{"compound": "ZrCrSi2", "space_group": "Pbam", "method": "r2SCAN", "DOS at the Fermi level [per eV per atom]": 0.43}
{"compound": "K₃H₂Br₃", "space_group": "#12", "method": "r2SCAN+rVV10", "energy spacing of the two uppermost valence bands [eV]": 0.00}
{"compound": "K₃RuO₄F", "space_group": "#140", "method": "r2SCAN", "average K Bader charge [e]": 0.87, "average Ru Bader charge [e]": 2.04, "average O Bader charge [e]": -0.95, "average F Bader charge [e]": -0.88}
{"compound": "intermetallic CaPd₃Al₂", "space_group": "#191", "method": "r2SCAN", "σ_abs/V for a small spherical nanoparticle in water at λ = 400–700 nm [μm²/μm³]": 27, "σ_abs/V for a small spherical nanoparticle in water at λ = 700–1350 nm [μm²/μm³]": 3.6}
{"compound": "intermetallic Ba₅SrPt₃", "space_group": "#10", "method": "r2SCAN", "maximum ρλ over the transport axes [×10⁻¹⁶ Ω m²]": 71.7}
{"compound": "intermetallic Y₄PtAl₃", "space_group": "#25", "method": "r2SCAN", "elastic stiffness C44 [GPa]": 51.1, "elastic stiffness C55 [GPa]": 28.5, "elastic stiffness C66 [GPa]": 69.0}
{"compound": "ruthenium boride (Ru₂B₃)", "space_group": "#194", "method": "r2SCAN", "Ru 4d contribution to N(E_F) in states per eV per Ru atom": 0.39, "B 2p contribution to N(E_F) in states per eV per B atom": 0.042}
{"compound": "intermetallic Y₅Ir₂In", "space_group": "#140", "method": "r2SCAN", "average atomic basin volume of yttrium from Bader analysis [Å^3]": 18.6, "average atomic basin volume of iridium from Bader analysis [Å^3]": 33.7, "average atomic basin volume of indium from Bader analysis [Å^3]": 44.7}